With DFT (PBEsol), we obtain for a freestanding [110]-oriented nanowire, 0.46 nm in diameter, of CoAl (cobalt aluminide) (Pm$\bar{3}$m, cubic) (6 atoms per repeat, as Al3Co3) (remark: partly reconstructed from the ideal cut) a density of states at the Fermi level of 0.414 states/(eV atom).
With r2SCAN meta-GGA, we obtain for a free-standing 0.81 nm diameter [111] nanowire of IrAl (Pm-3m) (20 atoms per repeat, as Al10Ir10) a density of states at the Fermi level of 0.444 states/(eV atom).
With PBEsol + non-self-consistent spin-orbit coupling on rescaled r²SCAN geometries, we obtain for a freestanding [111]-oriented nanowire, 0.98 nm in diameter, of Ag (silver) (Fm$\bar{3}$m, cubic) (31 atoms per repeat) a density of states at the Fermi level of 0.425 states/(eV atom).
With r2SCAN meta-GGA, we obtain for a free-standing (110) slab, 2.26 nm thick, of CuAl$_2$ (copper dialuminide) (I4/mcm, tetragonal) (21 atomic layers, both faces Al-terminated and cut 1.35 Å above the next Al layer) a density of states at the Fermi level of 0.366 states/(eV atom).
Calculations on a free-standing (100) slab, 1.24 nm thick, of CoSi$_2$ (cobalt disilicide) (Fm$\bar{3}$m, cubic) (9 atomic layers, both faces Si-terminated) with RPBE on rescaled r²SCAN geometries yield a density of states at the Fermi level of 0.523 states/(eV atom).
With PBEsol on rescaled r²SCAN geometries, we obtain for a free-standing 0.78 nm thick (111) film of RuAl (Pm-3m) (9 atomic layers, both faces Al-terminated, with 6.5 O atoms/nm² adsorbed in an ordered layer on the top face) a density of states at the Fermi level (per atom of the conductor) of 0.551 states/(eV atom).
With RPBE on rescaled r²SCAN geometries, we obtain for a free-standing (0001) slab, 0.8 nm thick, of MoP (molybdenum phosphide) (P$\bar{6}$m2, hexagonal) (5 atomic layers, both faces Mo-terminated, with 5.5 O atoms/nm² adsorbed in an ordered layer on the top face) a density of states at the Fermi level (per atom of the conductor) of 1.01 states/(eV atom).
Calculations on a free-standing (110) slab, 0.68 nm thick, of WSi$_2$ (tungsten disilicide) (I4/mmm, tetragonal) (3 atomic layers, with 5.6 N atoms/nm² adsorbed in an ordered layer on the top face) with PBEsol on rescaled r²SCAN geometries yield a density of states at the Fermi level (per atom of the conductor) of 0.717 states/(eV atom).
Calculations on a free-standing (100) slab, 2.93 nm thick, of PtAl (P2$_1$3, cubic) (24 atomic layers, both faces Al/Pt-terminated and cut 0.92 Å above the next Al/Pt layer) with r2SCAN meta-GGA yield a density of states at the Fermi level of 0.119 states/(eV atom).
Calculations on randomly distributed Fe vacancies in FeSi$_2$ (iron disilicide) (P4/mmm, tetragonal) (6.2 per 100 lattice sites, or 19% of the Fe sites) with r²SCAN on PBEsol geometries yield a density of states at the Fermi level of 0.23 states/(eV atom).
With DFT (PBEsol), we obtain for random substitution of tantalum by aluminum in Ta$_2$N (ditantalum nitride) (P$\bar{3}$m1, trigonal) (12.1 per 100 lattice sites, or 18% of the Ta sites) a density of states at the Fermi level of 0.34 states/(eV atom).
Calculations on random substitution of iridium by aluminum in Ir (iridium) (Fm$\bar{3}$m, cubic) (12.0 per 100 lattice sites) with DFT (PBEsol) yield a density of states at the Fermi level of 0.84 states/(eV atom).
With r²SCAN on PBEsol geometries, we obtain for randomly distributed Ti vacancies in TiSi$_2$ (titanium disilicide) (Fddd, orthorhombic) (6.2 per 100 lattice sites, or 19% of the Ti sites) a density of states at the Fermi level of 0.40 states/(eV atom).
Calculations on a free-standing (0001) slab, 0.71 nm thick, of WC (tungsten carbide) (P$\bar{6}$m2, hexagonal) (5 atomic layers, both faces W-terminated) with RPBE on rescaled r²SCAN geometries yield a density of states at the Fermi level of 0.313 states/(eV atom).
Calculations on a free-standing 0.44 nm diameter [001] nanowire of MoSi2 (I4/mmm) (9 atoms per repeat, as Mo3Si6) with RPBE on rescaled r²SCAN geometries (remark: partly reconstructed from the ideal cut) yield a density of states at the Fermi level of 0.442 states/(eV atom).
With PBEsol on rescaled r²SCAN geometries, we obtain for a free-standing (111) slab, 1.76 nm thick, of Rh (rhodium metal) (Fm$\bar{3}$m, cubic) (8 atomic layers, with 8 O atoms/nm² adsorbed in an ordered layer on the top face) (remark: functionals differ widely on its moments) a density of states at the Fermi level (per atom of the conductor) of 1.38 states/(eV atom).
With DFT (PBEsol), we obtain for C atoms randomly occupying interstitial sites in NiSi (nickel monosilicide) (Pnma, orthorhombic) (3.1 per 100 lattice sites, begun on the site that a learned potential chose) (remark: the interstitials may not be on their most stable site; many defects may have changed form on relaxing) a density of states at the Fermi level of 0.30 states/(eV atom).
Calculations on randomly distributed N vacancies in TaN (tantalum nitride) (Fm$\bar{3}$m, cubic) (5.8 per 100 lattice sites, or 12% of the N sites) with LDA on PBEsol geometries (remark: the perfect host distorts too) yield a density of states at the Fermi level of 0.33 states/(eV atom).
With r²SCAN on PBEsol geometries, we obtain for randomly placed Al atoms on Ru sites in Ru (P63/mmc) (3.1 per 100 lattice sites) a density of states at the Fermi level of 0.78 states/(eV atom).
With DFT (PBEsol), we obtain for antisite disorder in NbSi2 (P6222) (long-range order parameter 0.76, where 1 is ordered and 0 random) a density of states at the Fermi level of 0.38 states/(eV atom) and an energy above the perfect crystal of 0.243 eV/atom.
With r²SCAN on PBEsol geometries, we obtain for Ru$_{60}$W$_{15}$N$_{25}$ in amorphous form (melt-quenched) (remark: a learned potential made the glass) a density of states at the Fermi level of 0.67 states/(eV atom).
With r2SCAN meta-GGA, we obtain for a freestanding [111]-oriented nanowire, 0.47 nm in diameter, of Mo (molybdenum) (Im$\bar{3}$m, cubic) (3 atoms per repeat) (remark: the relaxation wasn't fully converged; magnetic here, unlike the bulk, perhaps spuriously; its moments are unsure; functionals differ widely on its moments; another spin state competes) a density of states at the Fermi level of 0.883 states/(eV atom).
Calculations on Mo$_{35}$Al$_{65}$ in amorphous form (melt-quenched) with r²SCAN on PBEsol geometries (remark: a learned potential made the glass) yield a density of states at the Fermi level of 0.44 states/(eV atom).
Calculations on randomly placed interstitial N atoms in Ti (P63/mmc) (6.2 per 100 lattice sites) with LDA on PBEsol geometries yield a density of states at the Fermi level of 0.83 states/(eV atom).
Calculations on randomly distributed N vacancies in Mo$_2$N (dimolybdenum nitride) (I4$_1$/amd, tetragonal) (3.1 per 100 lattice sites, or 9% of the N sites) with r²SCAN on PBEsol geometries (remark: the perfect host distorts too; even the perfect host changes shape in PBEsol, so it may not keep this structure) yield a density of states at the Fermi level of 0.54 states/(eV atom).
With r2SCAN meta-GGA, we obtain for a free-standing (111) slab, 1.86 nm thick, of Cu (copper) (Fm$\bar{3}$m, cubic) (9 atomic layers, with 9 O atoms/nm² adsorbed in an ordered layer on the top face) (remark: magnetic here, unlike the bulk, perhaps spuriously; functionals differ widely on its moments) a density of states at the Fermi level (per atom of the conductor) of 0.328 states/(eV atom).
Calculations on a free-standing (110) slab, 0.7 nm thick, of Ta (tantalum) (Im$\bar{3}$m, cubic) (3 atomic layers, with 6.5 N atoms/nm² adsorbed in an ordered layer on the top face) with PBEsol on rescaled r²SCAN geometries yield a density of states at the Fermi level (per atom of the conductor) of 1.14 states/(eV atom).
Calculations on a free-standing 0.92 nm thick (111) film of TiAl (P4/mmm) (indices of the four-atom cell, 4 atomic layers) with RPBE on rescaled r²SCAN geometries (remark: functionals differ widely on its moments) yield a density of states at the Fermi level of 0.923 states/(eV atom).
With r²SCAN on PBEsol geometries, we obtain for randomly distributed Si vacancies in RhSi (rhodium silicide) (Pnma, orthorhombic) (3.0 per 100 lattice sites, or 6% of the Si sites) a density of states at the Fermi level of 0.35 states/(eV atom).
Calculations on randomly distributed Cu vacancies in Cu$_3$Al (Pmmn, orthorhombic) (6.2 per 100 lattice sites, or 8% of the Cu sites) with DFT (PBEsol) (remark: a cell changed shape, which a film might not allow) yield a density of states at the Fermi level of 0.28 states/(eV atom).
Calculations on a free-standing 0.77 nm diameter [111] nanowire of Au (Fm-3m) (19 atoms per repeat) with RPBE on rescaled r²SCAN geometries (remark: partly reconstructed from the ideal cut) yield a density of states at the Fermi level of 0.379 states/(eV atom).
With DFT (PBEsol), we obtain for random substitution of silicon by tantalum in TaSi$_2$ (tantalum disilicide) (P6$_2$22, hexagonal) (3.2 per 100 lattice sites, or 5% of the Si sites) a density of states at the Fermi level of 0.39 states/(eV atom).